First-principles data

With DFT (LDA), we obtain for trigonal Hf₂ZrCN₂ (P3m1) a density of states within about 0.2 eV of the Fermi energy of 0.274 states/eV per atom.